First-principles data

ordered Hf<sub>0.5</sub>Zr<sub>0.5</sub>O<sub>2</sub> (space group Pc), C<sub>O</sub>-Y<sub>Hf</sub> associate, polar o-phase, alternating Hf/Zr (001) layers, q = +1, 3-coordinate O site, defect point group C1 by r²SCAN → ⟨d(C–O)⟩ over 2 O neighbors of the defect C 1.501 angstrom, net integrated spin magnetization 0 μB